Computed values

| formula | theory | density of states N(E) averaged over approximately EF ± 0.2 eV [states/eV per atom] | average electron speed at the Fermi level [10⁵ m/s] |
|---|---|---|---|
| L21 Rh2CuSn | rMS-RPBEl | 0.400 | 5.167 |